DFT results

LDA gives BaPbNb2O6 (space group Fm-3m, no. 225) (7.5 GPa) a density of states within about 0.2 eV of the Fermi level of 0.278 states/eV per atom.